First-principles data

* Ga<sub>0.5625</sub>Al<sub>0.4375</sub>N–Ga<sub>0.3125</sub>Al<sub>0.6875</sub>N heterointerface grown on AlN(0001): HSE06+SOC band offset CBM(Al<sub>0.6875</sub>Ga<sub>0.3125</sub>N) − CBM(Al<sub>0.4375</sub>Ga<sub>0.5625</sub>N) 0.346 eV, computed energy gap of Ga0.5625Al0.4375N 4.265 eV, computed energy gap of Ga0.3125Al0.6875N 4.797 eV
* In0.625Ga0.375As0.875P0.125/In0.5Al0.5As on InP(001): HSE06+SOC band offset CBM(In<sub>0.5</sub>Al<sub>0.5</sub>As) − CBM(In<sub>0.625</sub>Ga<sub>0.375</sub>As<sub>0.875</sub>P<sub>0.125</sub>) 0.531 eV, band offset VBM(In<sub>0.625</sub>Ga<sub>0.375</sub>As<sub>0.875</sub>P<sub>0.125</sub>) − VBM(In<sub>0.5</sub>Al<sub>0.5</sub>As) 0.239 eV, computed energy gap of In<sub>0.625</sub>Ga<sub>0.375</sub>As<sub>0.875</sub>P<sub>0.125</sub> 0.659 eV, computed energy gap of In<sub>0.5</sub>Al<sub>0.5</sub>As 1.429 eV
* Hg0.625Zn0.375S0.875Te0.125/Zn0.25Mg0.75S0.875Se0.125 on GaAs(001): HSE06+SOC band offset CBM(Zn<sub>0.25</sub>Mg<sub>0.75</sub>S<sub>0.875</sub>Se<sub>0.125</sub>) − CBM(Hg<sub>0.625</sub>Zn<sub>0.375</sub>S<sub>0.875</sub>Te<sub>0.125</sub>) 1.695 eV, band offset VBM(Hg<sub>0.625</sub>Zn<sub>0.375</sub>S<sub>0.875</sub>Te<sub>0.125</sub>) − VBM(Zn<sub>0.25</sub>Mg<sub>0.75</sub>S<sub>0.875</sub>Se<sub>0.125</sub>) 1.385 eV, computed energy gap of Hg<sub>0.625</sub>Zn<sub>0.375</sub>S<sub>0.875</sub>Te<sub>0.125</sub> 0.757 eV, computed energy gap of Zn<sub>0.25</sub>Mg<sub>0.75</sub>S<sub>0.875</sub>Se<sub>0.125</sub> 3.837 eV
* InAs–In<sub>0.3125</sub>Ga<sub>0.6875</sub>As<sub>0.1875</sub>Sb<sub>0.8125</sub> heterointerface grown on InAs(001): HSE06+SOC band offset CBM(In<sub>0.3125</sub>Ga<sub>0.6875</sub>As<sub>0.1875</sub>Sb<sub>0.8125</sub>) − CBM(InAs) 0.600 eV, band offset VBM(InAs) − VBM(In<sub>0.3125</sub>Ga<sub>0.6875</sub>As<sub>0.1875</sub>Sb<sub>0.8125</sub>) -0.599 eV, computed energy gap of InAs 0.300 eV, computed energy gap of In<sub>0.3125</sub>Ga<sub>0.6875</sub>As<sub>0.1875</sub>Sb<sub>0.8125</sub> 0.301 eV